* 2H-SiC, starting prototype: wurtzite: GGA-PBE ΔE (vs. R3m phase) 3.29 meV atom⁻¹